compound, system, method, remark, initial-state Zn 1s core-level binding energy shift relative to the Zn average in the defect-free film [eV], defect-induced initial-state shift in the Zn 1s binding energy of the same atom [eV]
amorphous Ga-Zn-O with Ga:Zn = 1:2, "Zn atom (bonded to 4 O; 3.20 Å from the defect) at an O vacancy (charge +2; the missing O was bonded to 2 Ga and 2 Zn; nearest metals Zn at 2.1 Å, Ga at 2.5 Å, Ga at 2.6 Å, Ga at 2.6 Å and Zn at 2.7 Å)", DFT-r2SCAN, "not checked against measurements; a learned potential made the glass; without the cell's charged background, about 0.2 eV higher per unit of positive charge; with the core hole its sign may differ", -0.53, -0.43
amorphous In-Zn oxide (In:Zn = 1:2), "Zn atom (bonded to 4 O; 3.34 Å from the defect) at interstitial H (charge -1; as H on metal; nearest metals In at 1.8 Å, Zn at 1.9 Å, Zn at 2.1 Å, In at 2.9 Å and In at 2.9 Å)", DFT-r2SCAN, "not checked against measurements; a learned potential made the glass; usually not the lowest form at this charge; without the cell's charged background, about 0.2 eV higher per unit of positive charge; with the core hole its sign may differ", -0.02, -0.04